DFT results

DFT-HSE06 run on wurtzite GaN (P63mc), Ca on Ga's site next to a vacancy of Ga, net spin 2 μB at charge +2 and 1 μB at charge +1 (remark: the same atoms are lower as another defect; such energies were too low in their lab check) finished: vertical optical emission energy, conduction band to defect, charge +2 before capture = 2.19 eV, vertical photoionization energy for hole emission from charge state +2 = 1.03 eV